electron-impact ion-pair formation from gas-phase GeClBr giving GeCl⁺ and Br⁻ was studied in B2GP-PLYP-D3(BJ)//ωB97X-D3(BJ) (remark: not checked against measurements), where its thermodynamic energy threshold E_thr at 0 K equals 7.57 eV.

Within optB88-vdW//r²SCAN+rVV10, tricarbonyl(1,3-cyclohexadiene)ruthenium adsorbed on beta-Si₃N₄ (0001) with 6.0 OH and 6.0 NH groups per nm² (surface cell area 1.50 nm²) (remark: not checked against measurements; the slab has a lower form) is found to have an adsorption energy of the intact molecule, negative when bound of -0.77 eV.

Within LC-ωPBE-D3(BJ)/SMD//B3LYP-D4, the wet chemical oxidation of the Si-Si bond in silicon (cluster model Si(SiH₃)₂(OH)-SiH₃) by aqueous HO₂⁻ (additional explicit waters: none, etchant: 1 mol/L, oxidation mechanism: stepwise) (remark: this method missed its lab check; with so few waters the separated reactants lie too high, so the etchant seems too reactive) is found to have a largest free energy barrier at 25 °C measured from the reactants or any preceding minimum of 44.7 kJ/mol and a log10(k_Eyring/s⁻¹) per bond at 25 °C with 1 mol/L etchant of 5.0.

A substitutional ruthenium impurity at the aluminum site in titanium aluminum carbide (Ti₂AlC) (space group P6₃/mmc) was studied in RPBE on r²SCAN geometries (remark: not checked against measurements), where its solution energy of Ru relative to bulk Ru and bulk Al equals 1.33 eV.

Within scalar-relativistic CCSD(T), a pair of neutral Cr and Zr atoms in vacuum (lowest electronic state found, head-on collision, vs. center-of-mass energy) (remark: not checked against measurements) is found to have a distance of closest approach at 10 eV of 1.405 Å, a distance of closest approach at 30 eV of 1.227 Å, a distance of closest approach at 100 eV of 1.002 Å, a distance of closest approach at 300 eV of 0.799 Å, a distance of closest approach at 1000 eV of 0.582 Å and a distance of closest approach at 3000 eV of 0.4018 Å.

The inversion boundary (IDB* model) with (101̄0) boundary plane in cadmium sulfide (CdS) (space group P6₃mc) (3% tensile strain normal to the plane, including the work done against the constant normal stress, periodic repeat of 30 Å) was studied in HSE06 on r²SCAN geometries (remark: not checked against measurements), where its calculated energy gap E_g of the pristine crystal (no fault) equals 2.083 eV.

Within r²SCAN, an O atom (bonded to 2 Ga and 1 Zn; 3.11 Å from the defect) at interstitial H (charge +1; as a hydroxyl; nearest metals Ga at 2.4 Å, In at 2.6 Å, Zn at 2.8 Å, Ga at 3.2 Å and Zn at 3.3 Å) in underdense amorphous InGaZnO₄ of density 4.75 g/cm³ (remark: such values missed their lab check; a learned potential made the glass) is found to have an electric quadrupole coupling constant C_Q of the O-17 nucleus of 4.04 MHz and an asymmetry η_Q of the quadrupole coupling tensor of 0.68.

Within rev-vdW-DF2, the reaction tmm* → CH2C(CH)CH2* + H* on Mo/N-terminated β-Mo2N(001) (tmm: trimethylenemethane) (remark: the program warned about an electronic state) is found to have a C-H separation at the saddle point for the dissociating bond of 1.66 Å, a magnitude of the imaginary frequency at the transition state in the rigid-slab approximation of 804 cm-1, a net Bader charge on the adsorbate in the activated complex of -1.18 e and a zero-point vibrational energy correction to the forward reaction barrier of -0.14 eV.

Within scalar-relativistic Hartree-Fock, an isolated pair of neutral Mg and Sn atoms (lowest electronic state found, head-on collision, by centre-of-mass energy) (remark: not checked against measurements) is found to have a distance of closest approach at 1000 eV of 0.524 Å and a distance of closest approach at 3000 eV of 0.3527 Å.

the decomposition of C₂H₅* into CH₃* + CH₂* on the Si-terminated (021) facet of TiSi₂ in the C49 structure (cell axes a < c < b) was studied in optB88-vdW//rev-vdW-DF2 (remark: the same calculation in rev-vdW-DF2 missed its lab check), where its E_a from the adsorbed reactant equals 2.12 eV.

Within r²SCAN with HSE06 band edges, a substitutional phosphorus impurity at the nitrogen site in wurtzite AlN (space group P6₃mc) (under the most favourable growth conditions for the dopant, Δμ_P = 0 eV and Δμ_N = -1.76 eV relative to the elemental phases) (remark: an unsure finite-size correction; not checked against measurements) is found to have a formation energy (charge +6, Fermi level at VBM) of -0.19 eV and a formation energy (charge +3, Fermi level at VBM) of 0.70 eV.

A Ga atom (bonded to 4 O at 1.80 to 1.88 Å) in amorphous Ga2O3 (defect-free, quenched sample 3) was studied in r²SCAN (remark: such values missed their lab check; a learned potential made the glass), where its C_Q (e²qQ/h) of ⁷¹Ga equals -18.9 MHz and its asymmetry η_Q of the quadrupole coupling tensor equals 0.64.

Within r²SCAN, Sᵢ migration in Cu-Al compound CuAl₂ (space group I4/mcm) (S at the maximum of the energy profile for [001] diffusion, with 5 Al and 4 Cu as neighbors) (remark: rough, from a coarse k-mesh) is found to have a defect relaxation volume of 25.1 Å³.

Within LAK on r²SCAN geometries, an In atom (bonded to 6 O; 3.56 Å from the defect) at interstitial H (charge -1; as a hydroxyl; nearest metals In at 2.3 Å, In at 2.6 Å, In at 2.7 Å, In at 2.8 Å and In at 3.0 Å) in amorphous In2O3 (remark: such values missed their lab check, which had only other elements; a learned potential made the glass; it may ionize in a larger cell; metals trap two of the electrons, and in HSE06 such forms are almost never as stable as charge +1; includes a lasting rearrangement of the glass) is found to have a ¹¹⁵In C_Q of 314 MHz.

Within DD-PBE0 on HSE06 geometries, Ti on Si's site in Si2N2O (space group Cmc21) (charge -1, spin 1/2, about C1 symmetry, nucleus: Ti with 1 O at 1.84 Å and 3 N at 1.95 to 1.97 Å, part of the defect and with the most spin) is found to have an atomic spin population (Voronoi partitioning) of 0.882 electrons.

gaseous Ir(CH3CH(CH3)O)F5 was studied in PW6B95-D3(BJ)//ωB97X-D3(BJ) (remark: the doublet is spin-contaminated, so the true gap may be twice this; strong spin-orbit coupling is left out), where its energy of the doublet relative to the quartet equals 32.4 kJ/mol.